PBEsol predicts that Sc6GeTe4S [C2/m] has a density of states within about 0.4 eV of the Fermi level of 0.538 states/eV per atom, a shear modulus (Hill average) of 41.87 GPa, a Young's modulus (Hill average) of 105.5 GPa, a highest zone-centre vibration of the computed cell of 336.1 cm⁻¹, an energy of mixing from Sc6GeS5 and Sc6GeTe5 in the C2/m structure of 26.23 meV/atom and a Poisson's ratio (Hill average) of 0.260.
PBEsol predicts that Mn substituting for Co in Ta-Cr-Co compound Ta2CrCo3 [R-3m] (1 in 12) has a density of states within about 0.4 eV of the Fermi level of 1.210 states/eV per atom.
TM predicts that Hf3Se4 [P-1] has a density of states within about 0.4 eV of the Fermi level of 0.509 states/eV per atom.
HSE12+SOC gives the Ag-Au-Cu-In compound AgAuCu2In8 [I4/mmm] a density of states within about 0.4 eV of the Fermi level of 0.298 states/eV per atom and an energy of mixing from AuCuIn4 and AgCuIn4 in the P4/mmm structure of 2.086 meV/atom.
r²SCAN-L gives AuCu5Sn5Bi [P1] a density of states within about 0.4 eV of the Fermi level of 0.377 states/eV per atom.
HSE06 gives B substituting for C (site 6 of 6) in Ge3Si5C6 [P1] (1 in 12) a density of states within about 0.4 eV of the Fermi level of 0.019 states/eV per atom.
rVV10 gives V2Mo2S5Se3 [P1] a density of states within about 0.4 eV of the Fermi level of 0.607 states/eV per atom.
r²SCAN-L predicts that the Pt-Hg-Cu compound PtHg4Cu3 [Pmmm] has a density of states within about 0.4 eV of the Fermi level of 0.297 states/eV per atom.